First-principles data

Task: estimate the r2SCAN on HSE06 geometries result for a defect pair of Ge at the Ga position and Mg at the Ga position in β-gallium sesquioxide (charge +1, spin 1/2, on the Ga site with 4 O at a mean 1.84 Å and the Ga site with 6 O at a mean 2.00 Å, about C1 symmetry, nucleus: O with 2 Ga at 1.90 Å and 1 Mg at 2.10 Å, with the most spin) (remark: in a test radical the isotropic part was over 25% off the all-electron value).
Answer: ¹⁷O isotropic hyperfine coupling constant -91.1 MHz and anisotropic ¹⁷O hyperfine coupling constant b (A∥ = a + 2b) -81.5 MHz

Task: estimate the PBEsol on HSE06 geometries result for Ir at the In position in bixbyite diindium trioxide (Ia-3) (charge +2, spin 1, on the In site with 6 O at a mean 2.18 Å, about Ci symmetry, nucleus: O with 1 Ir at 2.02 Å and 3 In at 2.22 to 2.28 Å, 2.02 Å from the atom with the most spin, mean of 2 alike).
Answer: ¹⁷O isotropic hyperfine coupling constant -0.72 MHz, anisotropic ¹⁷O hyperfine coupling constant b (A∥ = a + 2b) -2.14 MHz, CQ(¹⁷O) -4.67 MHz and integrated spin magnetization in the atom's Voronoi volume 0.028 electrons

Task: estimate the DD-PBE0 on HSE06 geometries result for a defect pair of F at the O position and Hf at the Al position in corundum (aluminum(III) oxide) (charge -1, spin 1/2, about C1 symmetry, nucleus: O with 3 Al at 1.82 to 1.99 Å and 1 Hf at 2.12 Å, 2.12 Å from the atom with the most spin).
Answer: ¹⁷O isotropic hyperfine coupling constant -11.5 MHz, anisotropic ¹⁷O hyperfine coupling constant b (A∥ = a + 2b) -6.61 MHz, CQ(¹⁷O) 2.81 MHz and integrated spin magnetization in the atom's Voronoi volume 0.054 electrons

Q: What does DD-PBE0 on HSE06 geometries give for Si on Hf's site next to interstitial H in HfO2 (Pca21) (charge 0, spin 1/2, about C1 symmetry, nucleus: O with 1 Si at 1.64 Å and 2 Hf at 2.19 to 2.21 Å, 1.64 Å from the atom with the most spin) (remark: this charge is never the stable one; the electron may be partly the host's own)?
A: The ¹⁷O isotropic hyperfine coupling constant is -57.7 MHz, the anisotropic ¹⁷O hyperfine coupling constant b (A∥ = a + 2b) is -12.7 MHz and the integrated spin magnetization in the atom's Voronoi volume is 0.073 electrons.

Task: estimate the HSE06 result for a defect pair of Ga at the Hf position and N at the O position in ordered Hf0.5Zr0.5O2 (Pc) (polar orthorhombic phase, Hf and Zr in alternate (001) planes, charge +1, spin 1/2, on the O site with 2 Hf and 1 Zr at a mean 2.11 Å, about C1 symmetry, nucleus: O with 2 Zr at 2.03 to 2.16 Å and 1 Hf at 2.10 Å, 2.61 Å from the atom with the most spin).
Answer: ¹⁷O isotropic hyperfine coupling constant -9.15 MHz, anisotropic ¹⁷O hyperfine coupling constant b (A∥ = a + 2b) -5.16 MHz, CQ(¹⁷O) 1.73 MHz, ηQ 0.27, integrated spin magnetization in the atom's Voronoi volume 0.030 electrons and integrated s spin density inside the atomic PAW sphere 0.001 electrons

Q: What does PBEsol on HSE06 geometries give for a defect pair of Y at the Zr position and Y at the Zr position in zircon-type ZrSiO4 (charge -1, spin 1/2, about Cs symmetry, nucleus: O with 1 Si at 1.68 Å and 2 Y at 2.34 to 2.47 Å, with the most spin)?
A: The ¹⁷O isotropic hyperfine coupling constant is -14.1 MHz, the anisotropic ¹⁷O hyperfine coupling constant b (A∥ = a + 2b) is -60.4 MHz, the CQ(¹⁷O) is -5.75 MHz and the integrated spin magnetization in the atom's Voronoi volume is 0.412 electrons.

Q: What does r2SCAN on HSE06 geometries give for a defect pair of Hf at the Si position and interstitial Li in quartz (silicon(IV) oxide) (P3221) (charge 0, spin 1/2, about C2 symmetry, nucleus: O with 2 Si at 1.60 to 1.62 Å, 4.03 Å from the atom with the most spin, mean of 2 alike) (remark: this charge is never the stable one; in a test radical the isotropic part was over 25% off the all-electron value)?
A: The ¹⁷O isotropic hyperfine coupling constant is -4.73 MHz and the anisotropic ¹⁷O hyperfine coupling constant b (A∥ = a + 2b) is -0.32 MHz.

Q: What does r2SCAN on HSE06 geometries give for Ca on Zr's site next to Si on Zr's site in monoclinic ZrO2 (P21/c) (charge -1, spin 1/2, about C1 symmetry, nucleus: O with 1 O at 2.13 Å and 3 Zr at 2.18 to 2.26 Å, with the most spin) (remark: this charge is never the stable one; in a test radical the isotropic part was over 25% off the all-electron value)?
A: The ¹⁷O isotropic hyperfine coupling constant is -105 MHz and the anisotropic ¹⁷O hyperfine coupling constant b (A∥ = a + 2b) is -98.0 MHz.